TmIrSn in P-62m by time-dependent r²SCAN -> main EELS peak energy (TDDFT) 17.2 eV
Eu2Ni2SiC in Immm, No. 71 by time-dependent r²SCAN -> main EELS peak energy (TDDFT) 15.0 eV
Mn4RhS8 in C2/m, No. 12 by time-dependent r²SCAN -> main EELS peak energy (TDDFT) 22.4 eV
CaV4S8 in F-43m, No. 216 by time-dependent r²SCAN -> main EELS peak energy (TDDFT) 21.2 eV
Al2TcCl6 in Fm-3m, No. 225 by time-dependent r²SCAN -> main EELS peak energy (TDDFT) 21.7 eV
MgMoO4·H2O in P-1 by time-dependent r²SCAN -> main EELS peak energy (TDDFT) 21.9 eV
FeSb3O7 in P21 by time-dependent r²SCAN -> main EELS peak energy (TDDFT) 22.3 eV
Si3C in P-4m2, No. 115 by time-dependent r²SCAN -> main EELS peak energy (TDDFT) 19.0 eV
rutile RuO2 by time-dependent LDA -> main EELS peak energy (TDDFT) 30.5 eV
TiMoC2 in R-3m, No. 166 by time-dependent LDA -> main EELS peak energy (TDDFT) 25.4 eV
spinel ZnCr2S4 in Fd-3m by time-dependent r²SCAN -> main EELS peak energy (TDDFT) 21.4 eV
NbRhSb in Pnma, No. 62 by time-dependent r²SCAN -> main EELS peak energy (TDDFT) 21.1 eV
CaHfIr in P4/nmm, No. 129 by time-dependent r²SCAN -> main EELS peak energy (TDDFT) 14.1 eV
Co20Al3B6 in Fm-3m by time-dependent r²SCAN -> main EELS peak energy (TDDFT) 24.4 eV
Li2RuO3 in C2/m, No. 12 by time-dependent r²SCAN -> main EELS peak energy (TDDFT) 25.2 eV
Zn3MoN4 in Pmn21, No. 31 by time-dependent r²SCAN -> main EELS peak energy (TDDFT) 20.4 eV